Computed values

[r2SCAN] aluminium tetraoxycarbide (I-4): G = 68.6 GPa, E = 176 GPa
[r2SCAN+rVV10] MgSiSe3 (P21): magnetic moment per atom = 0.00 μ_B/atom
[r2SCAN] PaPtGe (F-43m): E_f = -0.82 eV/atom
[HSE06] IrPS (P213): calculated minimum vertical gap between the valence and conduction bands = 3.18 eV
[r2SCAN] aluminium oxide hydroxide (P212121): ρ = 3.57 g/cm^3, E_hull (compound itself excluded from the hull) = 34 meV atom⁻¹, cohesive energy per atom = 5.37 eV/atom [measured: AlO(OH) (diaspore, Pnma): density = 3.44 g/cm³ (printed as specific gravity)]
[r2SCAN] Ag6V2F9 (C2/c): ρ = 6.39 g/cm^3, E_hull (compound itself excluded from the hull) = 25 meV atom⁻¹, cohesive energy per atom = 4.00 eV/atom, density of states at the Fermi level = 0.24 per eV per atom
[r2SCANh] melilite-type Sr2ZnGe2OS6: magnetic moment per atom = 0.00 μ_B/atom
[HSE06] Rb2Ba2(O2)3 (I213): calculated bandgap = 4.60 eV